| Compound | Space group | Theory | Eb^exc of the direct-exciton ground state [eV] | Energy of the lowest optically active exciton [eV] |
|---|---|---|---|---|
| CSe2 (carbon diselenide) | P4_2/mnm | HSE06+BSE | 2.216 | 2.609 |